First-principles data

HfZrAsP in P6̄m2; PET-MAD-S 1.6 (machine-learned potential); volume 19 Å³ per atom